DFT results

crystal & space group & system & theory & calculated band gap [eV] \\
\hline
SnMgNa$_{2}$S$_{4}$ & No. 121 & - & DSH & 3.85 \\
C8H18N2Se4 & C2/m & on the lattice of C8H18N2S4 & LDA & 1.20 \\
Ru$_{2}$LuGeC & No. 63 & - & HSE & 0.00 \\
InCuSTe & No. 160 & - & GGA-PBEsol & 0.00 \\
C10H16N2O8Pd & P1 & at 1.5 GPa & OFR2 & 2.54 \\
BScN2 & P-3m1 & - & rev-vdW-DF2 & 0.25 \\
Ti4AlGeC2 & P-6m2 & - & GGA-PBEsol & 0.00 \\
Pt$_{2}$SnHfSe$_{8}$ & No. 10 & -0.75% biaxial strain parallel to (001) & HSE & 0.93 \\
Ru$_{8}$Ta & No. 139 & +1% uniaxial strain parallel to [001] & GGA-PBEsol & 0.00 \\
Sn$_{2}$NiCo$_{6}$Si$_{2}$ & No. 156 & keeping the Co$_{6}$NiGe$_{2}$Si$_{2}$ lattice & HSE & 0.00 \\
PdNiGe2 & P21/m & - & r²SCAN & 0.00 \\
CuRu$_{3}$Cr$_{2}$ & No. 123 & - & PBEsol+DMFT & 0.00 \\
thiourea phase I (CH$_{4}$N$_{2}$S) & - & pressure: 1 GPa & r2SCAN0 & 5.45 \\
Sn$_{2}$Ge$_{3}$O$_{8}$ & No. 12 & - & DD-RSH-CAM & 5.19 \\
MgVI4 & C2/m & spins 120° spiral & rev-vdW-DF2 & 1.15 \\
Mg$_{2}$PbCl$_{6}$ & No. 162 & - & LDA & 4.04 \\
Al5N3PAs & Imm2 & +0.5% biaxial strain in the (010) plane & HSE & 0.41 \\
WMoPt2 & P4/mmm & - & r²SCAN & 0.00 \\
CuMn$_{4}$Hf$_{5}$ & No. 123 & +2.4% [110] uniaxial strain, lateral dimensions fixed & HSEsol & 0.00 \\
HgCu$_{2}$GeSe$_{2}$Te$_{2}$ & No. 5 & - & HSE & 0.32 \\
Bi$_{2}$Sr$_{2}$O$_{2}$Se$_{3}$ & No. 12 & biaxially strained by +3% in the (001) plane, cell otherwise fixed & PBEsol+D3(BJ) & 1.11 \\
Si2CN4 & Aea2 & - & DD-r2SCANH & 7.25 \\
CdCr$_{2}$C & No. 8 & spin-parallel state & LDA & 0.00 \\
BiPdRh & No. 129 & - & HISS & 0.00 \\